First-principles data

* CoP [Pnma]: rev-vdW-DF2 density of states within about 0.2 eV of the Fermi energy 0.552 states/eV per atom
* PbB<sub>2</sub>HfS<sub>6</sub> [R-3]: MACE-MPA-0 (machine-learned potential) (remark: without LO-TO splitting) highest-frequency Γ mode without LO–TO splitting 691 cm^-1
* GaIn<sub>5</sub>P<sub>5</sub>As [P3m1], +1% biaxial strain in the (11-20) plane: HSE06 calculated minimum vertical band gap 0.793 eV
* ordered Ga<sub>0.4</sub>Al<sub>0.6</sub>P<sub>0.4</sub>Sb<sub>0.6</sub> [R3m]: SOGGA (remark: without LO-TO splitting) highest-frequency Γ mode without LO–TO splitting 374 cm^-1
* BeAuVO4 [I-4]: HISS+SOC calculated minimum vertical band gap 2.703 eV
* TiNbVW [F-43m]: HSE06 density of states within about 0.2 eV of the Fermi energy 1.292 states/eV per atom, avg. Fermi velocity v<sub>F</sub> 4.608 10⁵ m/s
* CoCrNb [Imma], at 6 GPa: r2SCAN+rVV10 density of states within about 0.2 eV of the Fermi energy 1.210 states/eV per atom
* In<sub>2</sub>ZnSiO<sub>6</sub> [R3]: r2SCAN+D3(BJ) (remark: doubtful: it includes the strain energy of another functional's geometry) E<sub>form</sub> -2.09 eV/atom
* BeRb<sub>2</sub>Cs<sub>2</sub>AsP [R3m], +2.25% biaxial strain in the (0001) plane: PBEsol calculated minimum vertical band gap 0.963 eV
* InGaAl2N4 [Pmm2]: PBEsol E<sub>form</sub> -0.83 eV/atom
* orthorhombic copper germanate, +1% biaxial strain in the (001) plane: LDA (remark: not the ground state) total magnetic moment per atom 0.00 μB/atom
* SnSc<sub>2</sub>CaO<sub>6</sub> [R3]: PBEsol incompressibility 158 GPa
* ordered PbGe<sub>0.25</sub>Sn<sub>0.75</sub> [Amm2]: PBEsol V/N 36.4 A^3/atom
* Y<sub>2</sub>C<sub>3</sub>N<sub>6</sub> [C2/m], +1.2% biaxial strain in the (001) plane: PBEsol E<sub>strain</sub> 1.841 meV per atom, average of the two in-plane principal stresses (tension taken as positive) 1.930 GPa
* ordered HgSn<sub>0.5</sub>Si<sub>0.5</sub>As<sub>2</sub> [I-4]: r2SCAN lowest zone-center optical phonon frequency (negative if imaginary) 24.07 cm^-1
* ZnBeTe<sub>2</sub> [P-4m2]: PBEsol (remark: without LO-TO splitting) highest-frequency Γ mode without LO–TO splitting 470 cm^-1